a-GaZnO (Ga:Zn = 1:1), Zn atom (bonded to 4 O; 2.99 Å from the defect) at an O vacancy (charge 0; the missing O was bonded to 2 Ga and 1 Zn; nearest metals Zn at 1.5 Å, Ga at 1.6 Å, Ga at 2.5 Å, Zn at 3.0 Å and Ga at 3.3 Å) / r2SCAN (remark: not checked against measurements; a learned potential made the glass; with the core hole its sign may differ) / Zn 1s XPS binding energy shift (initial-state approximation) referenced to the mean of all Zn sites in the defect-free film 0.27 eV / Zn 1s binding energy shift without final-state effects, relative to the same atom in the absence of the defect 0.27 eV
amorphous In-Zn oxide (In:Zn = 1:2), Zn atom (bonded to 4 O; 2.37 Å from the defect) at interstitial H (charge -1; as a hydroxyl; nearest metals Zn at 2.4 Å, In at 2.5 Å, Zn at 2.6 Å, In at 2.7 Å and Zn at 2.7 Å) / r2SCAN (remark: not checked against measurements; a learned potential made the glass; it may ionize in a larger cell; metals trap two of the electrons, and in HSE06 such forms are almost never as stable as charge +1; without the cell's charged background, about 0.2 eV higher per unit of positive charge; with the core hole its sign may differ) / Zn 1s XPS binding energy shift (initial-state approximation) referenced to the mean of all Zn sites in the defect-free film 0.05 eV / Zn 1s binding energy shift without final-state effects, relative to the same atom in the absence of the defect -0.03 eV
amorphous In-Zn oxide (In:Zn = 1:3), Zn atom (neighbours O at 1.94, 2.02 and 2.06 Å; H at 1.74 Å; nearest metal Zn at 2.75 Å; 1.74 Å from the defect) at an O vacancy holding one H (charge -1; as H on metal; the missing O was bonded to 1 In and 3 Zn; nearest metals Zn at 1.9 Å, Zn at 2.1 Å, Zn at 2.1 Å, In at 2.2 Å and Zn at 3.1 Å) / r2SCAN (remark: not checked against measurements; a learned potential made the glass; it may ionize in a larger cell; metals trap two of the electrons, and in HSE06 such forms are almost never as stable as charge +1; without the cell's charged background, about 0.2 eV higher per unit of positive charge; with the core hole its sign may differ) / Zn 1s XPS binding energy shift (initial-state approximation) referenced to the mean of all Zn sites in the defect-free film 0.41 eV / Zn 1s binding energy shift without final-state effects, relative to the same atom in the absence of the defect 0.57 eV
amorphous In-Ga-Zn-O (In:Ga:Zn = 2:1:3), Zn atom (bonded to 5 O; 2.56 Å from the defect) at interstitial H (charge +1; as a hydroxyl; nearest metals In at 2.4 Å, Zn at 2.4 Å, Zn at 2.5 Å, Zn at 2.6 Å and Zn at 2.7 Å) / r2SCAN (remark: not checked against measurements; a learned potential made the glass; without the cell's charged background, about 0.2 eV higher per unit of positive charge; with the core hole its sign may differ) / Zn 1s XPS binding energy shift (initial-state approximation) referenced to the mean of all Zn sites in the defect-free film -0.48 eV / Zn 1s binding energy shift without final-state effects, relative to the same atom in the absence of the defect 0.09 eV
amorphous In-Ga-Zn-O (In:Ga:Zn = 10:1:1), Zn atom (bonded to 5 O; to 4 O without the defect; 3.19 Å from the defect) at an O vacancy with one H 2.5 Å away (charge -1; as H on metal; the missing O was bonded to 3 In and 1 Ga; the metals nearest to the vacant site are Ga at 1.6 Å, In at 2.1 Å, In at 2.2 Å, In at 2.4 Å and In at 3.6 Å) / r2SCAN (remark: not checked against measurements; a learned potential made the glass; the structure isn't a minimum in HSE06; metals trap two of the electrons, and in HSE06 such forms are almost never as stable as charge +1; without the cell's charged background, about 0.2 eV higher per unit of positive charge; with the core hole its sign may differ) / Zn 1s XPS binding energy shift (initial-state approximation) referenced to the mean of all Zn sites in the defect-free film -0.09 eV / Zn 1s binding energy shift without final-state effects, relative to the same atom in the absence of the defect -0.12 eV
amorphous In-Ga-Zn-O (In:Ga:Zn = 1:3:6), Zn atom (bonded to 4 O; to 5 O without the defect; 2.61 Å from the defect) at an O vacancy with one H 2.3 Å away (charge -1; as H on metal; the missing O was bonded to 1 Ga and 3 Zn; the metals nearest to the vacant site are Ga at 1.5 Å, Zn at 1.7 Å, Zn at 1.7 Å, Zn at 2.6 Å and In at 3.4 Å) / r2SCAN (remark: not checked against measurements; a learned potential made the glass; metals trap two of the electrons, and in HSE06 such forms are almost never as stable as charge +1; without the cell's charged background, about 0.2 eV higher per unit of positive charge; with the core hole its sign may differ) / Zn 1s XPS binding energy shift (initial-state approximation) referenced to the mean of all Zn sites in the defect-free film -0.01 eV / Zn 1s binding energy shift without final-state effects, relative to the same atom in the absence of the defect 0.10 eV
a-InZnO (In:Zn = 1:5), Zn atom (with a share of the trapped electrons; neighbours O at 1.93, 2.00 and 2.05 Å; nearest metal Zn at 2.59 Å; 1.72 Å from the defect) at an O vacancy (charge 0; the missing O was bonded to 1 In and 3 Zn; nearest metals Zn at 1.7 Å, Zn at 1.7 Å, Zn at 1.7 Å, In at 2.5 Å and In at 3.4 Å) / r2SCAN (remark: not checked against measurements; a learned potential made the glass; with the core hole its sign may differ) / Zn 1s XPS binding energy shift (initial-state approximation) referenced to the mean of all Zn sites in the defect-free film 0.69 eV / Zn 1s binding energy shift without final-state effects, relative to the same atom in the absence of the defect 0.93 eV
a-GaZnO (Ga:Zn = 1:5), Zn atom (bonded to 4 O; 3.10 Å from the defect) at an O vacancy (charge 0; the missing O was bonded to 2 Ga and 1 Zn; nearest metals Ga at 1.3 Å, Ga at 1.5 Å, Zn at 2.6 Å, Zn at 3.1 Å and Zn at 3.1 Å) / r2SCAN (remark: not checked against measurements; a learned potential made the glass; with the core hole its sign may differ) / Zn 1s XPS binding energy shift (initial-state approximation) referenced to the mean of all Zn sites in the defect-free film -0.51 eV / Zn 1s binding energy shift without final-state effects, relative to the same atom in the absence of the defect -0.11 eV